Computed values

| Formula | Space group | System | Theory | Calculated widest gap near the Fermi level [eV] | Calculated gap between filled and empty levels [eV] | expt. |
|---|---|---|---|---|---|---|
| CdS (cadmium sulfide) | No. 139 | neutral S self-interstitial, +3% biaxial strain in the (001) plane, 32-atom supercell | SCAN | 0.792 | 0.792 | undoped CdS (wurtzite, P63mc): band gap 2.5 eV |
| TiP2S6 | No. 43 | neutral vacant Ti site, 36-site supercell | r2SCAN | 1.179 | 1.179 | - |